Computed values

1. Co-decorated Σ11 (113)[1-10] STGB of FCC Ir, solute concentration per unit boundary area: 1.17 nm⁻²: RPBE (remark: the same calculation in r2SCAN missed its lab check) segregation energy from its most stable site in bulk Ir (negative if bound) (most stable site) -0.11 eV